r2SCAN meta-GGA gives strontia (P6₃/mmc) an energy offset between the first and second valence bands of 0.00 eV.